Calculated properties

## MgSnBi2 (space group I-42d)
r2SCAN+rVV10 results
formation energy per atom: -0.03 eV/atom

## monoclinic Nb$_2$NiSi$_2$ (space group C2/m)
r2SCAN results
bulk modulus B$_0$: 214 GPa

## orthorhombic Sm$_2$Cu$_5$Al$_5$ (space group Pmmm)
r2SCAN results
remark: 4f moments left out
net magnetization: 0.00 μB/atom

## monoclinic Sn$_7$MoO$_{16}$ (space group C2)
PBEsol results
net magnetization: 0.00 μB/atom

## tetragonal Al$_2$GeSe (space group I$\bar{4}$2d)
HSE06 with spin-orbit coupling where it matters, at 300 K results
m*$_{DOS}$,h (HSE06): 2.15 m_e

## orthorhombic ruthenium diboride(110) surface
r2SCAN results
remark: on (110), O next to B, H to Ru
E$_a$(H$_2$O* dissociation, r2SCAN): 0.36 eV
r²SCAN co-adsorption energy of adjacent H$_2$O fragments: -1.30 eV
r2SCAN transition-state energy for H$_2$O dissociation: -0.19 eV

## cubic Ca$_3$Ir$_4$Ge$_4$(211) surface (space group I$\bar{4}$3m)
PBEsol results
γ$_{surf}$: 1.39 J m⁻²

## alpha-germanium monosulfide, antimony-on-sulfur substitution
r2SCAN+rVV10, against HSE06's band edges results
donor ionization energy: 1.52 eV
acceptor level above the VBM: 0.23 eV
trap depth of the deepest defect level, relative to the nearest band edge: 0.23 eV
defect emission peak energy: 1.24 eV
classical carrier capture barrier ΔE$_b$: 1.82 eV

## hexagonal HfTa$_2$AlC$_2$ (space group P6$_3$/mmc)
r2SCAN results
bulk modulus B$_0$: 216 GPa

## orthorhombic K$_2$ZnSiO$_4$(012) surface (space group Pca2$_1$)
r2SCAN results
γ$_{surf}$: 0.66 J m⁻²

## orthorhombic SrGa$_2$Te$_2$Se$_2$ (space group Fddd)
HSE06 results
volume: 30.4 Å³ per atom

## trigonal Li$_3$GdAs$_2$ (space group P$\bar{3}$m1)
r2SCAN results
bulk modulus B$_0$: 57 GPa

## Ba4Ge2O (space group P21/m)
r2SCAN+rVV10 results
net magnetization: 0.00 μB/atom

## rhombohedral LaBiO$_3$ (space group R3c)
r2SCAN+rVV10 results
shear modulus: 19 GPa
Young modulus: 52 GPa

## CsAsSe3 (space group P21)
an optimally tuned hybrid with spin-orbit coupling results
calculated band-gap energy: 2.53 eV

## Ni40Si16O (space group C2/m), no spin
r2SCAN results
calculated band-gap energy: 0.00 eV

## hexagonal Fe$_7$Ir (space group P$\bar{6}$m2)
r2SCAN results
formation energy per atom: 0.09 eV/atom

## monoclinic MnPtSb$_6$ (space group C2/m)
r2SCAN results
volume: 26.6 Å³ per atom

## LaNi2Si (space group Cmcm), (100) surface, no spin
r2SCAN results
γ$_{surf}$: 1.37 J m⁻²

## monoclinic CaLaMnNbO$_6$ (space group Pc)
r2SCAN results
volume: 12.8 Å³ per atom

## monoclinic nickel tungstate
r2SCAN+U+rVV10 results
formation energy per atom: -1.95 eV/atom
experiment: formation enthalpy = -270.9 kcal/mol (298 K)

## HgCd2O3 (space group R-3m), N on O's site
the study of a defect (r2SCAN, against HSE06's band edges) results
ΔH$_f$ of the defect at E$_F$ = E$_{VBM}$ + E$_g$/2 in its most favorable growth limit: 4.14 eV
mid-gap defect formation energy minimised over sites and allowed chemical potentials: 4.14 eV

## tetragonal Sm$_2$Cu$_2$Tl (space group P4/mbm)
r2SCAN results
remark: 4f moments left out
net magnetization: 0.00 μB/atom

## anorpiment (arsenic trisulfide), cadmium-on-arsenic substitution
the study of a defect (r2SCAN+rVV10, against HSE06's band edges, with one trapped carrier's self-interaction removed) results
ΔH$_f$ of the defect at E$_F$ = E$_{VBM}$ + E$_g$/2 in its most favorable growth limit: 1.11 eV